Computed values

## In4Ni4Sr3(110) surface (#217), spin-restricted
PBEsol results
work function: 2.60 eV